DFT results

tetragonal Sr₂Cr₂OSe₂F₂ (I4/mmm, No. 139); r2SCAN meta-GGA; net moment 0.00 μB per atom
tetragonal Ni₂Sb (P4/nmm, No. 129); r2SCAN meta-GGA; net moment 0.00 μB per atom
Fe5Ge (P-3m1); r2SCAN meta-GGA; net moment 2.15 μB per atom
tetragonal Sr₂CaCu₃O₆ (P4/mmm, No. 123); r2SCAN meta-GGA; net moment 0.02 μB per atom
tetragonal Mn₄CoPt₁₅ (P4/mmm, No. 123); r2SCAN meta-GGA; net moment 1.09 μB per atom
monoclinic Li₃Ni₂TiO₆ (C2/m, No. 12); r2SCAN+U; net moment 0.00 μB per atom
Fr2CrF5 (P4/mmm); r2SCAN+U; net moment 0.00 μB per atom
triclinic C₁₈H₂₆Mo₄N₆O₁₄ (P1̄, No. 2); r2SCAN+rVV10; net moment 0.00 μB per atom
rhombohedral Cu₂FeZr₃S₈ (R3̄m, No. 166); r2SCAN meta-GGA; net moment 0.00 μB per atom
K2MnVF6 (Fm-3m); r2SCAN+U; net moment 0.20 μB per atom
monoclinic Cs₂PuI₄Cl₂ (C2/m, No. 12); r2SCAN+U; net moment 0.00 μB per atom
monoclinic MnInTeO₆ (Pc, No. 7); r2SCAN+U; net moment 0.00 μB per atom
triclinic Na₆Cu₉(PO₄)₈ (P1̄, No. 2); r2SCAN meta-GGA; net moment 0.02 μB per atom
monoclinic ThNb₃O₉ (P2₁/m, No. 11); r2SCAN meta-GGA; net moment 0.08 μB per atom
monoclinic La₃Al₂VO₉ (C2/m, No. 12); r2SCAN+U; net moment 0.00 μB per atom
hexagonal diamericium trioxide; r2SCAN meta-GGA; net moment 0.00 μB per atom
monoclinic V₂Co₃Pt₄ (C2/m, No. 12); r2SCAN meta-GGA; net moment 0.46 μB per atom
cubic K₃MnH₆ (Fm3̄m, No. 225); r2SCAN meta-GGA; net moment 0.00 μB per atom
rhombohedral NaAmS₂ (R3̄m, No. 166); r2SCAN meta-GGA; net moment 1.50 μB per atom
KUCl6 (C2); r2SCAN+U; net moment 0.12 μB per atom
orthorhombic Na₂SrCaF₈ (Imm2, No. 44); r2SCAN meta-GGA; net moment 0.00 μB per atom
rhombohedral Cr₄SnTe₈ (R3̄m, No. 166); r2SCAN+rVV10; net moment 0.84 μB per atom
rhombohedral Li₃SrOsN₃ (R3̄, No. 148); r2SCAN meta-GGA; net moment 0.00 μB per atom
tetragonal LaCuNb₂O₇Br (P4/mmm, No. 123); r2SCAN+U; net moment 0.00 μB per atom